Simulation summary

CaGeN [P4/nmm] by DFT-LDA => average DOS within approximately ±0.4 eV of the Fermi level 0.176 states/eV per atom
Au3In4Sn2 [P3m1], Sb substituting for Sn (site 1 of 2), 1 in 8 by DFT (r2SCAN) => average DOS within approximately ±0.4 eV of the Fermi level 0.339 states/eV per atom
ZrRhAs [Pnma] by MS-B86bl (remark: doubtful) => average DOS within approximately ±0.4 eV of the Fermi level 0.280 states/eV per atom
W3Ag [Pm-3m], tungsten-site vanadium, sublattice concentration 1/24 by hybrid DFT (HSE06) => average DOS within approximately ±0.4 eV of the Fermi level 0.470 states/eV per atom
Sc2IrCrO8 [Cmmm], neutral scandium vacancy (V_Sc), 24 atoms per supercell by r²SCAN-L => average DOS within approximately ±0.4 eV of the Fermi level 0.385 states/eV per atom, electron spin polarization in an energy window around EF -13.23 %, net spin magnetisation per cell 1.03 μB, max. atomic spin moment ms 1.372 μB
Hf2TiN2 [C2/m] by DFT (r2SCAN) => average DOS within approximately ±0.4 eV of the Fermi level 0.413 states/eV per atom
Ni7Zn3 [C2/m] by DFT (r2SCAN) => average DOS within approximately ±0.4 eV of the Fermi level 0.788 states/eV per atom, electron spin polarization in an energy window around EF -45.40 %, max. atomic spin moment ms 0.483 μB
ZrTi4NbN6 [P2/m] by MS1 => average DOS within approximately ±0.4 eV of the Fermi level 0.439 states/eV per atom
Ta5Si3 [Fmmm], tantalum-site indium (In_Ta) (11-fold site), sublattice concentration 1/20 by DFT (PBEsol) => average DOS within approximately ±0.4 eV of the Fermi level 0.361 states/eV per atom
Y2Cr2C3 [C2/m], carbon-site nitrogen (N_C) (3-fold site), sublattice concentration 1/12 by r²SCAN+rVV10 => average DOS within approximately ±0.4 eV of the Fermi level 0.572 states/eV per atom
Rh2MoO6 [P42/mnm] by TM => average DOS within approximately ±0.4 eV of the Fermi level 0.366 states/eV per atom
Mg2HfZr3In2 [Fmmm] by MS0 => average DOS within approximately ±0.4 eV of the Fermi level 0.784 states/eV per atom
Sr4In2N [I4_1/amd], nitrogen-site boron (B_N), sublattice concentration 1/4 by r²SCAN+D3(BJ)-ATM (remark: doubtful: a missing or small moment may come from starting with too little spin, or none) => average DOS within approximately ±0.4 eV of the Fermi level 0.624 states/eV per atom
Fe3PtPdNi3 [P4mm], neutral platinum antisite on the palladium site (Pt_Pd), 32 atoms per supercell by r²SCAN+rVV10 => average DOS within approximately ±0.4 eV of the Fermi level 0.714 states/eV per atom, electron spin polarization in an energy window around EF -60.88 %, net spin magnetisation per cell 48.03 μB, max. atomic spin moment ms 3.247 μB
ScRhNiZn [F-43m], nickel-site cobalt (Co_Ni), sublattice concentration 1/8 by DFT (PBEsol) (remark: doubtful) => average DOS within approximately ±0.4 eV of the Fermi level 0.365 states/eV per atom
MoCu5 [P4/mmm], copper-site gold (Au_Cu) (site 2 of 3), sublattice concentration 1/45 by hybrid DFT (HSE06) (remark: doubtful) => average DOS within approximately ±0.4 eV of the Fermi level 0.381 states/eV per atom
Ag9Zn2Ga [P4/mmm] by DFT-LDA => average DOS within approximately ±0.4 eV of the Fermi level 0.299 states/eV per atom
MnPt2Sn4 [R-3m], Au substituting for Pt, 1 in 8 by hybrid DFT (HSE06) => average DOS within approximately ±0.4 eV of the Fermi level 0.294 states/eV per atom, electron spin polarization in an energy window around EF 7.27 %, net spin magnetisation per cell 16.54 μB, max. atomic spin moment ms 4.330 μB
δ-Sb2Te, tellurium-site phosphorus (P_Te) (6-fold site), sublattice concentration 1/12 by rVV10 => average DOS within approximately ±0.4 eV of the Fermi level 0.214 states/eV per atom
NiAgAl3 [P3m1] by DFT-LDA => average DOS within approximately ±0.4 eV of the Fermi level 0.224 states/eV per atom
Zr4GaSi [I422] by hybrid DFT (HSE06) => average DOS within approximately ±0.4 eV of the Fermi level 0.635 states/eV per atom
TiPtSe3Te [P3m1], neutral selenium antisite on the tellurium site (Se_Te), 24 atoms per supercell by optB86b-vdW => average DOS within approximately ±0.4 eV of the Fermi level 0.460 states/eV per atom
skutterudite SrPt4Ge12, germanium-site gallium (Ga_Ge), sublattice concentration 1/24 by r²SCAN+SOC => average DOS within approximately ±0.4 eV of the Fermi level 0.455 states/eV per atom
purple plague (AuAl2), aluminum-site germanium (Ge_Al), sublattice concentration 1/16 by hybrid DFT (HSE06) => average DOS within approximately ±0.4 eV of the Fermi level 0.236 states/eV per atom
Ca2Pt3PdAl4 [P-4m2] by DFT (PBEsol) => average DOS within approximately ±0.4 eV of the Fermi level 0.496 states/eV per atom
Ba2S [P4/nmm], sulfur-site selenium (Se_S), sublattice concentration 1/8 by WC => average DOS within approximately ±0.4 eV of the Fermi level 0.646 states/eV per atom
Zr4CoPt [P4/mcc] by v2-sregTM => average DOS within approximately ±0.4 eV of the Fermi level 1.174 states/eV per atom
MgNiSi [P4/nmm], neutral native magnesium interstitial (Mg_i), 48 atoms per supercell by optB86b-vdW (remark: doubtful: a label or description may not fit the structure that was computed) => average DOS within approximately ±0.4 eV of the Fermi level 0.482 states/eV per atom
ZrRuCo4 [F-43m] by DFT (PBEsol) => average DOS within approximately ±0.4 eV of the Fermi level 1.299 states/eV per atom, electron spin polarization in an energy window around EF -46.09 %, max. atomic spin moment ms 1.440 μB
Sn2Pt2S3Se5 [P3m1], neutral tin vacancy (V_Sn) (site 2 of 2), 48 atoms per supercell by rVV10 => average DOS within approximately ±0.4 eV of the Fermi level 0.296 states/eV per atom
L10 NiFe [P4/mmm], Sn substituting for Ni, 25% Sn by HISS => average DOS within approximately ±0.4 eV of the Fermi level 0.339 states/eV per atom, electron spin polarization in an energy window around EF -34.42 %, net spin magnetisation per cell 13.63 μB, max. atomic spin moment ms 3.238 μB
Ta6MoC7 [C2/m] by DFT (r2SCAN) => average DOS within approximately ±0.4 eV of the Fermi level 0.321 states/eV per atom